DFT results

Calculations on the (0001) surface of NaMo3Se3 in P63/m (11.3 Å film) with PBEsol yield a work function Φ of 4.6 eV. With PBE, we obtain for the (0 0 1) face of Co3Al4 in C2/m, #12 (13.5 Å thin film) an electronic DOS in a window of about ±0.2 eV centered on the Fermi energy of 0.988 states/eV per atom. With PBEsol, we obtain for a neutral Ga antisite on the Sc site (GaSc) in GaScO3 in R32, #155 (40 atoms per supercell, pure elements as reference) an E_form of 4.1 eV. Calculations on the (11-20) face of GaInAsSb in P3m1, #156 (6.6 Å thin film) with PBEsol yield a valence band maximum below the vacuum level of 5.0 eV. With PBE+D3(BJ), we obtain for a two-dimensional (2D) nanosheet of W3S4Se2 in Cm, #8 (1 layer thick) (remark: doubtful) an electron affinity χ of 3.4 eV. Calculations on the (110) surface of rock-salt MgSe in Fm-3m (11.7 Å film) with LDA (remark: doubtful: it includes the strain energy of another functional's geometry) yield a surface energy γ of 0.9 J/m². Calculations on a Cl dopant on an O site (ClO) in tetragonal barium peroxide (doped with 10% chlorine) with LDA yield a net magnetic moment of the simulation cell (spin only) of 0.990 Bohr magnetons and a highest spin magnetic moment among all atomic sites of 0.411 Bohr magnetons. With PBE, we obtain for the (10-10) face of WTiC2 in R-3m, #166 (3.5 Å thin film) an electronic DOS in a window of about ±0.2 eV centered on the Fermi energy of 0.554 states/eV per atom.